DFT results

formula	space group	functional	remark	calculated band gap [eV]
BiSb₃Nb₄O₁₆	P1, No. 1	N12	doubtful: the cell isn't fully relaxed	2.41